Simulation summary

DD-PBE0 on HSE06 geometries run on monoclinic ZrO2 (No. 14), Vac_{O} defect, charge -1, spin 1/2, on the O site with 4 Zr at a mean 2.21 Å, about C1 symmetry, nucleus: Zr with 6 O at 2.11 to 2.22 Å, 3.31 Å from the atom with the most spin (remark: not checked against measurements) finished: quadrupolar coupling constant of ⁹¹Zr = -39.2 MHz